A surface Ir atom (bonded to 9 Ir, and to O of the adsorbate; level with the adsorbate-free surface's top heavy atom; one of 2 alike) beside intact adsorbed CF3COOH on bare Ir(111) (coverage 0.98 per nm²) was studied in PBEsol ΔSCF on r2SCAN+rVV10 geometries (remark: its lab check passed, but had no case like this), where its core-level Ir 4f7/2 binding energy (from the Fermi level, calibrated to one measured line) equals 60.65 eV and its core-level Ir 4f7/2 binding-energy shift (relative to the substrate's own line) equals -0.16 eV.